First-principles data

r2SCAN with HSE06 band edges gives Cr at an interstitial site in zinc-blende CdS (F-43m) (remark: further charges may be stable) a transition level ε(+2/+3) measured from the VBM of 0.25 eV, a transition level ε(+2/+3) measured down from the CBM of 1.86 eV, a transition level ε(+1/+2) measured from the VBM of 1.05 eV and a transition level ε(+1/+2) measured down from the CBM of 1.06 eV.
r2SCAN+rVV10 with HSE06 band edges predicts that a Te vacancy in BaYCuTe$_2$Se (Cmcm) (remark: further charges may be stable) has a transition level ε(+1/+2) measured from the VBM of 0.76 eV, a transition level ε(+1/+2) measured down from the CBM of 0.51 eV, a transition level ε(0/+1) measured from the VBM of 0.83 eV and a transition level ε(0/+1) measured down from the CBM of 0.44 eV.
DD-RSH-CAM predicts that O vacancy in Sr6YRh(BO3)6 (R-3) (site 18f at 0.01 0.26 0.19) (remark: further charges may be stable) has a transition level ε(+1/+2) measured from the VBM of 3.60 eV, a transition level ε(+1/+2) measured down from the CBM of 3.35 eV, a transition level ε(0/+1) measured from the VBM of 6.30 eV and a transition level ε(0/+1) measured down from the CBM of 0.65 eV.
r2SCAN gives the (101) face of BaNbRhAs$_2$ (I-4m2) (Nb-terminated, with As beneath and, on the other side, Ba-terminated, with Rh beneath) a surface energy averaged over both terminations of 1.24 J/m² and an azimuthally averaged mean surface stress (tensile > 0) of 0.3 N/m.
HSE06 gives F incorporated on the Te sublattice in BaY$_2$Te$_4$ (Pnma) (Wyck. 4c, x/a = 0.37, y/b = 0.25, z/c = 0.53) a transition level ε(0/+1) measured from the VBM of 1.38 eV and a transition level ε(0/+1) measured down from the CBM of 0.03 eV.
r2SCAN with HSE06 band edges gives an Y vacancy in trigonal YOF (under the most favorable growth conditions for the defect) a formation energy with the Fermi level at midgap of 2.01 eV.
HSE06 predicts that interstitial B ($\mathrm{B_{i}}$) diffusion in diamond-cubic C (Fd-3m) (q = -1, unpaired electrons: 2) has a three-dimensional migration energy of 4.07 eV.
r2SCAN gives the (10-10) face of Sc$_5$Sn$_3$ (P6$_3$/mcm) (Sn-terminated, with Sc beneath) a mean tensile surface stress (τ$_{11}$ + τ$_{22}$)/2 of 1.6 N/m.